TASK predicts that TiNiAg (I4mm) has an electronic density of states near the Fermi level (within about 0.2 eV) of 0.360 states/eV per atom and an average band velocity magnitude at EF of 4.483 10⁵ m/s.
HSE06 predicts that the (001) surface of NiS₄V₂ (C2/m, #12) (slab thickness = 10.4 Å) has an electronic density of states near the Fermi level (within about 0.2 eV) of 0.461 states/eV per atom.
LDA (VWN) gives a sheet of 2H-NbTe2 (P63/mmc) (3 layers) an electronic density of states near the Fermi level (within about 0.2 eV) of 1.017 states/eV per atom.
PBEsol gives the (110) surface of GeRh₂SiSr (P4/nmm, #129) (slab thickness = 8.5 Å) an electronic density of states near the Fermi level (within about 0.2 eV) of 0.502 states/eV per atom.
HSE06 gives YRh4Ga2Al (R-3m) an electronic density of states near the Fermi level (within about 0.2 eV) of 0.198 states/eV per atom.
PBEsol gives Pd3AsSe (C2/m) an electronic density of states near the Fermi level (within about 0.2 eV) of 0.565 states/eV per atom.
LDA gives the (100) surface of Zr2Ti2BiSb (I4mm) (7.9 Å film) an electronic density of states near the Fermi level (within about 0.2 eV) of 1.286 states/eV per atom.
HSE06 predicts that the (001) surface of InSn (Pmmn) (13.4 Å film) has an electronic density of states near the Fermi level (within about 0.2 eV) of 0.324 states/eV per atom.
PBEsol gives a (100) film of BCr (approx. thickness 9 Å, W instead of the outermost Cr) an electronic density of states near the Fermi level (within about 0.2 eV) of 0.603 states/eV per atom.
PBEsol gives the (010) surface of Al₄Ge₂La₃ (C2/m, #12) (slab thickness = 4.3 Å) an electronic density of states near the Fermi level (within about 0.2 eV) of 0.614 states/eV per atom.
PBEsol gives the (111) surface of Pt₃Rh (Pm3̄m, #221) (slab thickness = 4.5 Å) (remark: doubtful) an electronic density of states near the Fermi level (within about 0.2 eV) of 2.209 states/eV per atom.
r2SCAN predicts that the (100) surface of ZrNiGe (Pnma) (13.0 Å film) has an electronic density of states near the Fermi level (within about 0.2 eV) of 0.463 states/eV per atom.